{"formula": "TiW₄Ru₅", "sg": "P4/mmm, #123", "xc": "PET-OMAD-S (machine-learned potential)", "lowest optical phonon frequency at Γ (imaginary shown as negative) [cm⁻¹]": 48.87}